Simulation summary

According to a mean-field microkinetic model on RPBE//rev-vdW-DF2 (worse than guessing on published processes), thermal ALD of Rh on Rh(111) from Rh(cod)Cp, then H2O2 (doses: 10 Pa for 2 s then 100 Pa for 10 s, with 5 s purges, cod: 1,5-cyclooctadiene) (remark: this model missed its lab check; the model has no sink for the precursor's carbon, so any that stays limits growth; no growth of Rh; that may be false, as this functional puts deposition too far uphill) has a net growth per cycle (GPC) of Rh at 100 °C of 0.00 atoms/nm² and a net growth per cycle (GPC) of Rh at 400 °C of -0.083 atoms/nm².